one H2O molecule on free-standing pristine monolayer InSe, in its well within the opening; r2SCAN+rVV10 (remark: an electronic state is unsure); longest O-H bond length in the molecule 0.988 Å; pore expansion ⟨Δr<sub>∥</sub>⟩ (mean in-plane displacement of the nearest atoms, positive away from the guest) 0.13 Å; max. atomic displacement (sheet) 0.30 Å; net spin magnetic moment μ<sub>s</sub> 0.00 Bohr magnetons
gaseous Zn4(dmae)4(Me)4 in the saturated vapor over solid Zn4(dmae)4(Me)4, molecular crystal, space group P42/n, 2 formula units per primitive cell; PBE0-D4//rev-vdW-DF2 (remark: the same calculation in rev-vdW-DF2 missed its lab check on differences between like compounds; melting and decomposition are ignored; this method overstates metal-organics' vapor pressures, on average over tenfold); gas-phase mole fraction at the 1 Torr saturation temperature 0.97
corundum (Al<sub>2</sub>O<sub>3</sub>), Cl<sub>O</sub>-H<sub>i</sub> complex, charge 0, C1 symmetry, atom: the defect's H, with 2 Al as neighbours; r²SCAN; Einstein wavenumber ν̃_E in the stiffest direction with the remaining atoms held fixed 2519 cm⁻¹; Einstein wavenumber along the intermediate principal axis (all other atoms fixed) 1295 cm⁻¹; Einstein wavenumber along the softest principal axis (all other atoms fixed) 1282 cm⁻¹
TiO<sub>2</sub> (anatase, 8 f.u. cell, 4 Te in place of Ti), one quasi-random cell, stress-free; LDA (remark: the same calculation in r2SCAN+rVV10 missed its lab check; functionals give different forms of the rutile cell; the anatase cell is partly reconstructed; functionals give different forms of the anatase cell; these methods wrongly put other TiO2 phases below rutile); ΔE vs. rutile -20.6 meV per formula unit